First-principles data

rev-vdW-DF2//r2SCAN+rVV10 run on pristine β-Mo2N(001), etch step HCl(g) → Cl (on 1 Mo) + H (on 1 N) (HCl splitting its H-Cl bond, starting over Mo and N), 1.44 nm² cell (remark: not checked against measurements; its electronic state is in doubt; r2SCAN+rVV10's magnetism here may be an artefact; the surface is metastable, as it has a lower form) finished: adsorption energy before reaction (negative if bound) = -0.40 eV, reaction energy (from the separated reactants to the product) = -0.97 eV
DFT-PBEsol run on Mo in Im-3m, cubic, Mg on Mo's site at the 1/2⟨111⟩ edge dislocation, Burgers vector 1/2⟨111⟩, line along ⟨112⟩, glide plane (110), one defect per 7.7 Å of line finished: distance from Mg to its nearest atom (at the core) = 2.75 Å, Löwdin charge of Mg (at the core) = 1.13 e, distance of its best site from the core's centre = 1.8 Å, excess Voronoi volume of its best site in the clean core = 15.5 %
transition-state theory on optB88-vdW//r2SCAN+rVV10 run on bare Ru(0001), reaction SiMe3Cl → C3H8ClSi* + H* (by C-H scission; SiMe3Cl = chlorotrimethylsilane), 1.01 nm² cell, gas at 10 Pa (remark: r2SCAN+rVV10 missed its lab check on sticking probabilities) finished: Arrhenius activation energy of the reaction from the adsorbed state (250 °C) = 0.57 eV, log10 of the rate constant of the reaction from the adsorbed state in s⁻¹ (250 °C) = 6.8, log10 of the reverse rate constant in s⁻¹ (250 °C) = 3.5, log10 of the reaction probability per collision (250 °C) = -2.6
DFT-r2SCAN run on S_W at the (211) twin boundary in C11b WSi2, substituting for W 0.8 Å from the boundary plane, one solute atom per 0.85 nm² (remark: not checked against measurements; the solute relaxes over 1 Å off that site) finished: segregation energy from a substitutional site in bulk WSi2 (negative if bound) = -2.35 eV
DFT-r2SCAN run on amorphous Ga2O3, O atom (bonded to 3 Ga; 2.93 Å from the defect) at interstitial H (charge +1; as a hydroxyl; nearest metals Ga at 2.4 Å, Ga at 2.5 Å, Ga at 2.7 Å, Ga at 3.1 Å and Ga at 3.3 Å) (remark: such values missed their lab check; a learned potential made the glass; includes a lasting rearrangement of the glass) finished: quadrupole coupling C_Q of ¹⁷O = 5.90 MHz, field-gradient asymmetry η = 0.76
HISS run on H interstitial in 3:1:1 (In:Ga:Zn) amorphous In-Ga-Zn oxide (remark: a learned potential made the glass; not checked against measurements; leaves out levels buried in the valence band; some of its traps are shallow in r2SCAN, and may ionise in a larger cell) finished: standard deviation over sites of the filled Kohn-Sham defect level (charge -1, as a hydroxyl beside two trapped electrons) = 0.47 eV
harmonic transition-state theory on rev-vdW-DF2 run on Ir(CO)2* fragmentation step giving Ir(CO)* + CO* on an IrAl(110) slab with an Al/Ir mixed termination (remark: this method missed its lab check on barriers; an earlier saddle may be higher) finished: log10 of the forward rate constant in s⁻¹ (200 °C) = 6.6, log10 of the forward rate constant in s⁻¹ (300 °C) = 7.6, log10 of the forward rate constant in s⁻¹ (400 °C) = 8.3, log10 of the backward rate constant in s⁻¹ (300 °C, per site at unit coverages) = 8.1
binary-encounter-Bethe (BEB) theory on Hartree-Fock orbitals with an ωB97M-V threshold run on gaseous MoCl5(NH2), name: amidopentachloromolybdenum (remark: not checked against measurements; Hartree-Fock's electronic state may differ from DFT's) finished: total electron-impact ionization cross section at 12 eV = 0.190 Å², total electron-impact ionization cross section at 15 eV = 2.23 Å², total electron-impact ionization cross section at 20 eV = 7.28 Å², total electron-impact ionization cross section at 30 eV = 14.2 Å², total electron-impact ionization cross section at 50 eV = 20.0 Å², total electron-impact ionization cross section at 70 eV = 21.2 Å²
RPBE//r2SCAN+rVV10 run on F-terminated m-HfO2(-111) (18.3 F nm⁻²), reaction Hf* + 4 F* + TMEDA(g) → Hf vacancy + HfF4(TMEDA)(g) (TMEDA = tetramethylethylenediamine) at a top Hf atom (originally bonded to already come out onto the surface, 6.3 Å from its site, and has 6 F), in a rebuilt form of the surface, 1.31 nm² cell (remark: not checked against measurements; the surface has many rebuilt forms, and lower ones may exist; the surface is metastable, as it has a lower form) finished: overall reaction energy per atom removed = 0.05 eV
r2SCAN+rVV10 run on non-crystalline SrTiO3, reaction Ti-O + H2O → Ti-OH + H-O of one molecule with one Ti-O bond, lowest found in a search over such bonds (remark: barely checked against measurements; a learned potential made the glass; probably about 0.2 eV too low, to judge by coupled cluster on molecules; the search is unsure in glasses with a metal; the molecule may have easier ways to react; the attacked bond doesn't fully break; a higher saddle may lie on the way) finished: transition-state energy (relative to the free gas and the empty glass) = -0.64 eV
DFT-r2SCAN run on wurtzite BeO, C–vacancy pair moving on the O sublattice, path: the lowest for long-range travel within one plane, charge 0 (remark: a rival form or path lies close; not checked against measurements) finished: lowest principal value of the saddle's elastic dipole less the ground state's orientation average (positive if it expands the crystal) = -5.6 eV, middle principal value of the saddle's elastic dipole less the ground state's orientation average (positive if it expands the crystal) = 8.9 eV, highest principal value of the saddle's elastic dipole less the ground state's orientation average (positive if it expands the crystal) = 13.7 eV
RPBE on rescaled PBEsol geometries run on Al in Fm-3m, cubic, A step (close-packed, with a square microfacet) on the (111) surface, unreconstructed, one layer high, from the vicinal (335) surface with terraces 9.0 Å wide (remark: such dipoles came out smaller than the few measured ones) finished: step dipole moment per period (positive if it lowers the work function) = -0.071 D
r2SCAN ΔSCF on HSE06 geometries run on HfO2/SiO2/Si(110), Si atom (bonded to 4 O at 1.58 to 1.81 Å; 3.3 Å from the defect's centre; 1.3 Å into the amorphous SiO2 from the Si/SiO2 interface at the channel's upper face) at a Si dangling bond (backed by three Si, a centre of the Pb family) (charge +1; 0.5 Å into the Si from the Si/SiO2 interface at the channel's upper face) in a stack (remark: atoms' shifts narrowly missed their lab check; one small model of the interface; the frozen core made Si's shifts 12% too large in test molecules; includes this model's interface dipole) finished: core-level Si 2p binding-energy shift (relative to the mean line inside the Si without the defect) = 3.92 eV
PBE0-D3(BJ)//ωB97X-D3(BJ) run on reaction WSF2(g) + e⁻ → WSF⁺(g) + F(g) + 2e⁻ (remark: not checked against measurements) finished: thermochemical threshold energy at 0 K = 14.33 eV
ωB97X-D3(BJ) run on pre-reaction adduct for gas-phase formation of Mo(NH2)F5 and SiF(OSiH3)3 from MoF6 and Si(NH2)(OSiH3)3, singlet; second reactant: a molecular model of an amino group on oxide; surface modeled: silicon oxynitride finished: Si-F distance (bond that the reaction forms) = 2.77 Å, Si-F Mayer bond order (bond that the reaction forms) = 0.03
r2SCAN+rVV10 run on Si(100)-(2×1) with two H atoms per dimer, one at each end, F atom (bonded to Si of the surface; one of 3 alike) of reacted ClF3 (split into Cl (on Si) and 3 × F (on Si)), coverage 0.85 per nm² (remark: other products may be lower) finished: bond length F-Si (to the surface) = 1.60 Å, height above the adsorbate-free surface's top heavy atom = 0.6 Å